Computed values

According to r2SCAN, Ga2PtIrCo2Mn2 in P-4m2 has a volume of 13 Å³/atom.
According to r2SCAN, bcc Ta has an elastic constant (C11) of 275 GPa, an elastic constant (C12) of 168 GPa and an elastic constant (C44) of 76.7 GPa. When Ta (Im-3m) is measured, the C11 is 261 GPa (bcc, single crystal, 300 K, adiabatic), the C12 is 157.4 GPa (single crystal, 298 K) and the C44 is 82.6 GPa (cubic, single crystal, 298 K).